r²SCAN+rVV10 run on Si(100)-(2×1), with one OH and one H on each dimer, and every OH on the same side of the row, surface Si atom (bonded to O and 2 Si, and to Cl of the adsorbate; 1.5 Å below the adsorbate-free surface's top heavy atom) beside reacted Cl2 (split into 2 × Cl (on Si)), coverage 0.85 per nm² (remark: other products may be lower) finished: bond length d(Si-O) = 1.65 Å, smallest bonded Si–Si distance = 2.33 Å, longest Si-Si bond distance = 2.35 Å, bond length between surface Si and adsorbate Cl = 2.08 Å
r²SCAN+rVV10 run on amorphous Si2N2O with 1.7 NH2, 3.4 OH and 3.4 NH per nm², surface Si atom (bonded to O and 2 N, and to O of the adsorbate; 2.1 Å below the adsorbate-free surface's top heavy atom) beside reacted MeCHO (turned into C2H6NO (with NH2 from the slab, on Si)), 0.85 nm⁻² coverage (remark: one small patch, and a learned potential made the glass; the surface is metastable, as it has a lower form; other products may be lower) finished: bond length d(Si-O) = 1.62 Å, shortest Si-N bond distance = 1.76 Å, longest Si-N bond distance = 1.77 Å, bond length between surface Si and adsorbate O = 1.62 Å
r²SCAN+rVV10 run on α-cristobalite SiO2(101) with 4.9 Q³ silanols/nm², Si atom (in Cl4HOSi2; bonded to O, Cl and Si, and to O of the surface) of the adsorbed product of the step O-Si(SiCl3)Cl2* + H2O → O-Si(SiCl3)Cl(OH)* + HCl (earlier: Si2Cl6 binds at O-H and loses Cl as HCl; SiCl3 = trichlorosilyl), 0.61 nm⁻² coverage (remark: the product may have lower forms) finished: bond length d(Si-O) = 1.62 Å, bond length d(Si-Cl) = 2.04 Å, Si–Si bond length = 2.33 Å, Si–O bond length to the surface = 1.61 Å, height h above the top non-H atom of the adsorbate-free slab = 1.4 Å
r²SCAN+rVV10 run on bare RuAl(110), Si atom (in C3H9OSi; bonded to O and 3 C) of reacted SiMe3(OMe) (split into C3H9OSi (on Al and Ru) and CH3 (on Al and Ru)), coverage 1.00 per nm² (remark: other products may be lower) finished: bond length d(Si-O) = 1.70 Å, bond length d(Si-C) = 1.86 Å, height h above the top non-H atom of the adsorbate-free slab = 3.0 Å